Computed values

r2SCAN predicts that the Cl_O defect (site 5 of 5) in WReO6 (tungsten rhenium oxide) (Pmma) (1 in 24) (remark: doubtful) has an electronic density of states near the Fermi level (within about 0.4 eV) of 0.153 states/eV per atom.
LAK gives the V_Li^{0} defect (next to 8 Li) in Li3Pb intermetallic (Fm-3m) (32-atom cell) an electronic density of states near the Fermi level (within about 0.4 eV) of 0.319 states/eV per atom.
vdW-DF2 predicts that the Pb_Ag defect in Mg2PdAg intermetallic (P4/mmm) (1 in 8) has an electronic density of states near the Fermi level (within about 0.4 eV) of 0.321 states/eV per atom.
revTPSS predicts that the Zn_Pt defect (site 2 of 2) in ordered PtGe0.5Si0.5 (P21/m) (25% Zn) has an electronic density of states near the Fermi level (within about 0.4 eV) of 0.280 states/eV per atom.
PBEsol predicts that the Li_Pt defect (site 2 of 3) in AgPt3Au2 intermetallic (C2) (5.56% Li) has an electronic density of states near the Fermi level (within about 0.4 eV) of 0.764 states/eV per atom.
PBEsol gives carrollite (Co2CuS4) an electronic density of states near the Fermi level (within about 0.4 eV) of 0.485 states/eV per atom and an alloy formation enthalpy from the Fd-3m parent compounds Co3S4 and Cu3S4 of -120.0 meV per atom.
PBE predicts that the In_Cu defect in CuAl intermetallic (P-6m2) (1 in 18) has an electronic density of states near the Fermi level (within about 0.4 eV) of 0.328 states/eV per atom.
PBE gives the W_Zr^{0} defect in ZrW2 intermetallic (Fd-3m) (24-atom cell) an electronic density of states near the Fermi level (within about 0.4 eV) of 0.497 states/eV per atom.